First-principles data

r2SCAN+rVV10 predicts that Ti3IrSe8 (space group R-3m) has a colour CIELAB (L*) of 66, a colour CIELAB (a*) of 8, a colour CIELAB (b*) of 7 and a colour CIELAB (C*) of 11.
r2SCAN+rVV10 predicts that La₄ZrP₅ (space group I4) has a colour CIELAB (L*) of 67, a colour CIELAB (a*) of 0.00, a colour CIELAB (b*) of 0.00 and a colour CIELAB (C*) of 0.00.
r²SCAN gives BaYPd₂Ga₂ (space group P3̄m1) a colour CIELAB (L*) of 81, a colour CIELAB (a*) of 1, a colour CIELAB (b*) of 15 and a colour CIELAB (C*) of 15.
r2SCAN+rVV10 predicts that SrInSnBi (space group Pmmm) has a colour CIELAB (L*) of 90, a colour CIELAB (a*) of 0.00, a colour CIELAB (b*) of 1 and a colour CIELAB (C*) of 1.
r²SCAN predicts that Ti₄FeCu (space group P4/mmm) has a colour CIELAB (L*) of 81, a colour CIELAB (a*) of 0.00, a colour CIELAB (b*) of 3 and a colour CIELAB (C*) of 3.
r²SCAN gives MgNbRu₂ (space group Fm3̄m) a colour CIELAB (L*) of 79, a colour CIELAB (a*) of 2, a colour CIELAB (b*) of -2 and a colour CIELAB (C*) of 3.
r²SCAN gives YPd₇P₂ (space group I4/mmm) a colour CIELAB (L*) of 78, a colour CIELAB (a*) of -1, a colour CIELAB (b*) of 4 and a colour CIELAB (C*) of 4.
r²SCAN predicts that Li₆Sr₃Pb₅ (space group Immm) has a colour CIELAB (L*) of 74, a colour CIELAB (a*) of -1, a colour CIELAB (b*) of -2 and a colour CIELAB (C*) of 2.
r²SCAN gives Y₃ZrP₄ (space group Cmmm) a colour CIELAB (L*) of 68, a colour CIELAB (a*) of -2, a colour CIELAB (b*) of -2 and a colour CIELAB (C*) of 3.
r²SCAN predicts that TaVRu (space group P4/nmm) has a colour CIELAB (L*) of 81, a colour CIELAB (a*) of -1, a colour CIELAB (b*) of 1 and a colour CIELAB (C*) of 1.
r²SCAN predicts that MnCo₂ (space group Cmmm) has a colour CIELAB (L*) of 78, a colour CIELAB (a*) of 4, a colour CIELAB (b*) of 3 and a colour CIELAB (C*) of 5.
r²SCAN gives MnNi₃Zn₄ (space group Immm) a colour CIELAB (L*) of 80, a colour CIELAB (a*) of 4, a colour CIELAB (b*) of 7 and a colour CIELAB (C*) of 8.
r²SCAN gives LaThNi₂ (space group P2₁/m) a colour CIELAB (L*) of 80, a colour CIELAB (a*) of -1, a colour CIELAB (b*) of 1 and a colour CIELAB (C*) of 2.
r²SCAN predicts that LaNiCN (space group P4/nmm) has a colour CIELAB (L*) of 62, a colour CIELAB (a*) of -3, a colour CIELAB (b*) of -7 and a colour CIELAB (C*) of 8.
r2SCAN+rVV10 predicts that Y₅SnBi₄ (space group I4/m) has a colour CIELAB (L*) of 65, a colour CIELAB (a*) of 1, a colour CIELAB (b*) of -4 and a colour CIELAB (C*) of 4.
r²SCAN gives AgAu₃InGa (space group P2₁/m) a colour CIELAB (L*) of 89, a colour CIELAB (a*) of 1, a colour CIELAB (b*) of 4 and a colour CIELAB (C*) of 4.
r²SCAN predicts that NpRh₃H (space group Pm3̄m) has a colour CIELAB (L*) of 72, a colour CIELAB (a*) of 7, a colour CIELAB (b*) of 2 and a colour CIELAB (C*) of 7.
r²SCAN gives TaRhPt₂ (space group P4/mmm) a colour CIELAB (L*) of 82, a colour CIELAB (a*) of -1, a colour CIELAB (b*) of 2 and a colour CIELAB (C*) of 2.
r²SCAN gives Ti₃TaC₄ (space group Pm3̄m) a colour CIELAB (L*) of 71, a colour CIELAB (a*) of -1, a colour CIELAB (b*) of -3 and a colour CIELAB (C*) of 3.
r²SCAN predicts that Sc6PSe5 (space group C2/m) has a colour CIELAB (L*) of 57, a colour CIELAB (a*) of 20, a colour CIELAB (b*) of 22 and a colour CIELAB (C*) of 30.
r²SCAN gives Ce₂CoRu₃ (space group R3̄m) a colour CIELAB (L*) of 84, a colour CIELAB (a*) of -1, a colour CIELAB (b*) of 2 and a colour CIELAB (C*) of 2.
r²SCAN gives CaCu₄P₃ (space group P4/mmm) a colour CIELAB (L*) of 65, a colour CIELAB (a*) of 1, a colour CIELAB (b*) of -8 and a colour CIELAB (C*) of 8.
r²SCAN predicts that MgRh₂Zn₂ (space group C2/m) has a colour CIELAB (L*) of 80, a colour CIELAB (a*) of 0.00, a colour CIELAB (b*) of 2 and a colour CIELAB (C*) of 2.
r²SCAN gives BaNi₂Ge₂ (space group Cmcm) a colour CIELAB (L*) of 72, a colour CIELAB (a*) of 2, a colour CIELAB (b*) of 3 and a colour CIELAB (C*) of 4.
r²SCAN predicts that Sr₂Mg₆RhIr (space group Fm3̄m) has a colour CIELAB (L*) of 71, a colour CIELAB (a*) of 0.00, a colour CIELAB (b*) of -5 and a colour CIELAB (C*) of 5.
r²SCAN gives CaNbRh₂ (space group P4/mmm) a colour CIELAB (L*) of 77, a colour CIELAB (a*) of -5, a colour CIELAB (b*) of -1 and a colour CIELAB (C*) of 5.
r²SCAN predicts that MgSc₂Ta₃N₆ (space group C2/m) has a colour CIELAB (L*) of 82, a colour CIELAB (a*) of -4, a colour CIELAB (b*) of 12 and a colour CIELAB (C*) of 12.
r²SCAN predicts that Sr₆MgZn₅ (space group Cmmm) has a colour CIELAB (L*) of 82, a colour CIELAB (a*) of -2, a colour CIELAB (b*) of -1 and a colour CIELAB (C*) of 2.
r²SCAN predicts that Sc₂TiRh₅B₂ (space group P4/mbm) has a colour CIELAB (L*) of 73, a colour CIELAB (a*) of 1, a colour CIELAB (b*) of -2 and a colour CIELAB (C*) of 2.
r²SCAN gives Ti₂MoIr (space group Fm3̄m) a colour CIELAB (L*) of 81, a colour CIELAB (a*) of 1, a colour CIELAB (b*) of 2 and a colour CIELAB (C*) of 3.
r2SCAN+rVV10 gives Sr₂LaAl₂Sb₄ (space group C2/m) a colour CIELAB (L*) of 68, a colour CIELAB (a*) of 4, a colour CIELAB (b*) of -5 and a colour CIELAB (C*) of 7.
r2SCAN+rVV10 gives BaTa₃Se₆ (space group P6₃/mcm) a colour CIELAB (L*) of 64, a colour CIELAB (a*) of -2, a colour CIELAB (b*) of 2 and a colour CIELAB (C*) of 3.